Crystal, Space group, System, Theory, Remark, Result
bixbyite In2O3, Ia-3, "Ge on In's site next to interstitial F, in its lowest form at each charge", hybrid DFT (HSE06), not checked against measurements, "defect relaxation volume for q = 0 -4.3 Å3; (dE_f/dε_∥)_min over orientations, (001) biaxial strain, tension positive, q = 0 33 meV/%; maximum dE_f/dε over defect orientations for biaxial tensile strain in the (001) plane, charge state 0 64 meV/%; dE_f/dε for uniaxial stress ∥ [110] (ε > 0 in tension, q = 0, min. over orientations) -35 meV/%; maximum ∂E_form/∂ε over orientations, uniaxial tension along [110] with lateral relaxation, charge state 0 61 meV/%"
wurtzite AlN, P63mc, "Zn on Al's site next to interstitial H, in its lowest form at each charge", HSEsol, the pair may not be bound; not checked against measurements, "relaxation volume of the defect with charge -2, electron chemical potential at the VBM 8.0 Å3; Ω_rel for q = -2 with E_F at the conduction-band minimum -5.6 Å3; dE_f/dε_∥ ((001) biaxial strain, tension positive, charge state -2, E_F = E_VBM) -324 meV/%; lowest slope of formation energy vs. tensile strain among defect orientations, uniaxial stress along [100], charge -2, Fermi level at the valence band maximum -116 meV/%; upper limit over orientations of the formation energy vs. tensile strain slope, uniaxial stress along [100], charge -2, Fermi energy at the valence band edge -113 meV/%"
anatase TiO₂, "I4₁/amd, #141", "substitutional F impurity at the O site (FO), most stable configuration of each charge state", DD-r2SCAN, not checked against measurements, "relaxation volume of the defect with charge +1, electron chemical potential at the VBM 2.0 Å3; Ω_rel for q = +1 with E_F at the conduction-band minimum 1.7 Å3; dE_f/dε_∥ ((001) biaxial strain, tension positive, charge state +1, E_F = E_VBM) -11 meV/%; lowest slope of formation energy vs. tensile strain among defect orientations, uniaxial stress along [100], charge +1, Fermi level at the valence band maximum -8 meV/%; upper limit over orientations of the formation energy vs. tensile strain slope, uniaxial stress along [100], charge +1, Fermi energy at the valence band edge -1 meV/%"
cubic TaC, "Fm-3m, #225", "V_C–F complex, F coordinated by 6 Ta and 12 C", DFT (r2SCAN), "rough, from a coarse k-mesh", trace of the relaxation volume tensor 4.7 Å3